Simulation summary

| Compound | Symmetry | System | Functional | Remark | Total spin magnetic moment of the cell [Bohr magnetons] |
|---|---|---|---|---|---|
| ordered ZnS0.5Se0.5 | P-4m2 | Zn_S×, 32-atom cell | PBEsol | doubtful | 1.998 |